First-principles data

| crystal | symmetry | system | method | remark | calculated smallest direct gap [eV] | experiment |
|---|---|---|---|---|---|---|
| Cd2Ta2O7 | Fd-3m | - | HSEsol | - | 4.003 | - |
| MgCd2S3 | P63mc | external pressure of 6 GPa | PBE | - | 1.827 | - |
| CuAu-ordered Ga2PAs | P-4m2 | -1.6% equibiaxial strain in (001) | HSE06@PBE | - | 1.686 | GaP0.5As0.5 (alloy, F-43m): smallest direct gap 2.04 eV (polycrystal, 1e+17 carriers per cm³, 300 K, electroreflectance) |
| BaGeCO | P3m1 | constrained to the PbGeCO lattice | LDA | doubtful: the gap is so narrow that the bands may be crossed or inverted | 0.681 | - |